Formula	Symmetry	Case	Functional	Remark	Result
InGaZnO4 with an amorphous structure	-	O atom (bonded to 2 In and 2 Zn; 3.30 Å from the defect) at interstitial H (charge +1; as a hydroxyl; nearest metals In at 2.5 Å, Zn at 2.5 Å, Zn at 2.5 Å, Ga at 2.8 Å and Zn at 3.1 Å)	HSE06 on r2SCAN geometries	such values missed their lab check; a learned potential made the glass	oxygen-17 quadrupolar coupling C_Q 3.32 MHz
bare Ge(100), with buckled dimers (p(2×2))	-	N atom (in C6H18N3Sn; bonded to 2 C and Sn) of the adsorbed product of the step Sn(NMe2)4 → Sn(NMe2)3* + NMe2*, coverage 0.78 per nm²	PBEsol ΔSCF on r2SCAN+rVV10 geometries	its lab check passed, but had no case like this; the product may have lower forms	EB(N 1s) (adsorbate-free surface E_vac = 0, calibrated to one experimental line) 403.41 eV
the reaction Ru(Me-amd)2(CO)2* → Ru(CH3NC(CH3)NCH2)(Me-amd)(CO)2* + H* on Al-terminated RuAl(100) precovered with 2.5 CH3 per nm²	-	1.61 nm² cell, Me-amd: N,N'-dimethylacetamidinate	optB88-vdW//rev-vdW-DF2	the same calculation in rev-vdW-DF2 missed its lab check on clean surfaces' barriers; the barrier may be far too high, as the path may not begin at the reactant's lowest pose; any barrier to entering the layer is left out	transition-state energy referenced to the vapor-phase reactant -1.40 eV
AuAl2	Fm-3m	Br migration by the interstitial mechanism, at the highest saddle for diffusion in three dimensions, Br next to 5 Al and 2 Au, host Al displaced off the lattice sites	r²SCAN	-	lower local-mode energy ħω_⊥ of bromine transverse to the path (frozen host) 14 meV; higher vibrational energy ħω of Br perpendicular to the migration path (host atoms fixed) 27 meV
chlorinated monoclinic HfO2(-111) (2.3 terminal Cl nm⁻², 6.9 bridging Cl nm⁻²)	-	one impact of a neutral 25 eV Ar atom, normally incident, offset 0.1 Å from the centre of the widest interatomic gap at the top, straight-line path 0.14 Å from the O 0.6 Å below the top and 1.89 Å from the Hf 0.1 Å below the top, Ts = 0 K, depth positive into the host from its highest atom, negative above	r2SCAN molecular dynamics	the total energy wasn't well conserved; one trajectory, not a mean	net potential-energy increase ΔEp after 39.9 fs 11.61 eV; net potential-energy increase ΔEp after 41.8 fs 12.51 eV; net potential-energy increase ΔEp after 86.1 fs 12.90 eV; net potential-energy increase ΔEp after 158.7 fs 14.08 eV; net potential-energy increase ΔEp after 221.7 fs 11.05 eV; net potential-energy increase ΔEp after 263.7 fs 10.19 eV
baddeleyite (ZrO2)	-	In dopant on a Zr site (In_Zr), charge +1, spin 1, about C1 symmetry, nucleus: Zr with 7 O at 2.08 to 2.21 Å, 3.75 Å from the atom with the most spin	PBEsol on HSE06 geometries	a lower, rearranged state exists; the isotropic part lacks core polarization	b(⁹¹Zr) (axial hf coupling, A∥ = a + 2b) -0.21 MHz
otherwise clean Si0.75Ge0.25(001)-2×1	-	band of the bend of SiH bonded to three Si (mixed with the bend of SiH bonded to Ge and two Si; 2 modes per cell) at the reacting site before the step H* + H* → H2(g) (at the two atoms of one dimer (Si-H and Si-H)), lateral cell size 2.4 nm²	r2SCAN+rVV10	-	assigned motion's contribution to the vibrational band 73 %
additional nickel atom in the amorphous GeSe matrix	-	charge state +1, EF at midgap, averaged over the lowest-energy site of each cell	DD-PBE0 on r2SCAN geometries	not checked against measurements; a learned potential made the glass; charge or spin leaves the guest in some cells	solution energy relative to a free nickel atom -4.33 eV
reaction SiH2I2* → SiHI2* + H* on Ni-terminated δ-Ni2Si(100) (axes b < a < c) precovered with 2.9 PF3 per nm²	-	simulation cell of 1.05 nm² in the surface plane	RPBE//rev-vdW-DF2	not checked against measurements; the layer rearranges into a higher form than its reference, and a lower one may exist; a pose with a barely broken bond is lower; an adsorbate has partly split; an adsorbed state may be short-lived; it may split as it lands	reaction energy for separately adsorbed reactants and products -0.35 eV
amorphous In-Zn oxide (In:Zn = 1:1)	-	O atom (bonded to 3 In and 1 Zn; 3.94 Å from the defect) at an O vacancy holding one H (charge -1; as H on metal; the missing O was bonded to 1 In and 2 Zn; nearest metals Zn at 1.7 Å, Zn at 1.9 Å, In at 2.1 Å, Zn at 3.3 Å and Zn at 3.5 Å)	r²SCAN	such values missed their lab check; a learned potential made the glass; it may ionize in a larger cell; metals trap two of the electrons, and in HSE06 such forms are almost never as stable as charge +1	oxygen-17 quadrupolar coupling C_Q 1.40 MHz; quadrupolar asymmetry parameter ηQ 0.84
niobium carbide (NbC)	Fm-3m	under uniaxial tension along [111], all other stress components relaxed	r²SCAN	-	true tensile stress σ at ε = 1% 4.55 GPa; true tensile stress σ at ε = 2.5% 11.3 GPa; true tensile stress σ at ε = 5% 22.2 GPa; true tensile stress σ at ε = 7.5% 32.2 GPa; true tensile stress σ at ε = 10% 41.6 GPa
gallium aluminum antimonide (GaAlSb2)	P-4m2	Co dopant on a Ga site (Co_Ga), ordered alloy, elemental reference states for all atomic chemical potentials	r2SCAN+rVV10 with HSE06 band edges	not checked against measurements	formation energy (EF = Eg/2) 1.46 eV; energetically most favorable charge state, Fermi level halfway between VBM and CBM -1 e
W-on-Hf substitution near the interface between an amorphous HfO2 overlayer and a WS2 monolayer	-	2.3 Å into the amorphous HfO2 from interface 1, at a site bonded to 6 O, Fermi level at the VBM of monolayer WS2, against bcc W and hcp Hf	HISS	one site in one model; not converged with the cell's size; a hybrid's energy for a metal is a doubtful reference; not checked against measurements	defect formation energy in charge state +2 1.21 eV
reaction Mo(CH2CHCH2)Cp(CO)2* + O* → Mo(CH2CHCH2)Cp(CO)* + CO2* on Mo(321) precovered with 10.8 O per nm²	-	simulation cell of 1.67 nm² in the surface plane	optB88-vdW//rev-vdW-DF2	the same calculation in rev-vdW-DF2 missed its lab check on clean surfaces' barriers; an adsorbed state may be short-lived; it may split as it lands; the barrier may be far too high, as the path may not begin at the reactant's lowest pose; the layer rearranges into a higher form than its reference, and a lower one may exist; only an estimate, as no saddle converged	activation energy relative to the separately adsorbed reactants 2.44 eV
gas-phase protonolysis of the Rh–Cp bond in CpRh(CO)2 by CH3CH2OH, giving Rh(CH3CH2O)(CO)2 + CpH	-	-	r2SCAN-D4//ωB97X-D3(BJ)	the same calculation in ωB97M-V missed its lab check on transition metals' reaction enthalpies	reaction enthalpy ΔHr (298 K) 138.4 kJ mol⁻¹
CsCl-type RuSi(110) slab with one H-for-Ru substitution 2.2 Å below its Ru/Si-terminated surface	-	vacancy formation included, H at the side of the vacancy	r2SCAN+rVV10 on rescaled rev-vdW-DF2 geometries	the same calculation in rev-vdW-DF2 missed its lab check on pure metals	E_f(H_Ru) with μ_H = ½ E(H2, g) and μ_Ru from bulk Ru 2.69 eV; seg. energy (ref. like site at depth 4.2 Å, negative favors this site) -0.32 eV